optB88-vdW gives Zr substituting for Pt (next to 3 Pt and 3 Te) in mitrofanovite Pt3Te4 (space group R-3m) (1 in 12) (remark: doubtful: it includes the strain energy of another functional's geometry) a substitution energy E_sub of -1.40 eV.
optB88-vdW gives an As-on-Ti substitution (AsTi) in SnTi3 (space group Pm-3m) (1 in 24) (remark: doubtful: it includes the strain energy of another functional's geometry) a substitution energy E_sub of -0.71 eV.
PET-OMat-S+D3(BJ) (machine-learned potential) gives Ca substituting for Cd in rock-salt CdS (space group Fm-3m) (1 in 16) a substitution energy E_sub of -3.30 eV.
DFT-r2SCAN predicts that a Pb-on-Sn substitution (PbSn) in Sn2Ni5Pt (space group I4/mmm) (1 in 8) has a substitution energy E_sub of 1.23 eV.
DFT-r2SCAN predicts that a Cr-on-Ru substitution (CrRu) in Al6Ru (space group Cmcm) (1 in 4) (remark: doubtful) has a substitution energy E_sub of 1.93 eV.
DFT-PBEsol predicts that an Al-on-Zn substitution (AlZn) in GaZnRu2Sc4 (space group R-3m) (1 in 4) has a substitution energy E_sub of -0.17 eV.
DFT-HSE06 predicts that Mn substituting for V in α-V2O5 (space group Pmmn) (1 in 8) (remark: doubtful: it includes the strain energy of another functional's geometry) has a substitution energy E_sub of 5.07 eV.
OFR2 gives substitutional Ge (GeAu) in face-centered cubic Au (1 in 27) (remark: doubtful: it includes the strain energy of another functional's geometry) a substitution energy E_sub of 0.30 eV.
DFT-r2SCAN predicts that a Ni-on-vanadium substitution (Ni(V)) (7-fold site) in V5S4 (space group I4/m) (1 in 15) has a substitution energy E_sub of 1.26 eV.
DFT-PBEsol gives a W-on-Mo substitution (WMo) (site 1 of 3) in Mo3Ti5N4 (space group Pmm2) (1 in 6) a substitution energy E_sub of 0.30 eV.
DFT-PBEsol gives a Ga-on-Si substitution (GaSi) (site 1 of 2) in Co4Mo4GeSi3 (space group C2) (1 in 9) a substitution energy E_sub of 0.93 eV.
PET-OMat-S (machine-learned potential) gives a Cu-on-Pt substitution (CuPt) in PtSrBa (space group F-43m) (1 in 8) a substitution energy E_sub of 2.03 eV.
DFT (LDA) gives a Mo-on-Hf substitution (MoHf) in 1T-HfSe2 (space group P-3m1) (1 in 9) (remark: doubtful: it includes the strain energy of another functional's geometry) a substitution energy E_sub of 3.54 eV.
MACE-MPA-0 (machine-learned potential) predicts that a Hf-on-Zr substitution (HfZr) (site 1 of 2) in ordered Zr0.6Ti0.4N (space group C2/m) (1 in 15) has a substitution energy E_sub of -0.34 eV.
optB86b-vdW gives a Cd-on-In substitution (CdIn) in TlSe-type In0.5Ga0.5Te (1 in 8) (remark: doubtful: it includes the strain energy of another functional's geometry) a substitution energy E_sub of 0.51 eV.
vdW-DF3-opt2 gives an In-on-Mg substitution (InMg) in MgCaP (space group I4/mmm) (1 in 10) (remark: doubtful: it includes the strain energy of another functional's geometry) a substitution energy E_sub of 0.68 eV.